Simulation summary

Crystal & Space group & Theory & Result \\
\hline
AlTi2 & Cmcm & r2SCAN & net magnetic moment 0.0 μB/atom \\
RuNi2V & P4/mmm & r2SCAN & permittivity at 633 nm (ε1) -8.0; permittivity at 633 nm (ε2) 47 \\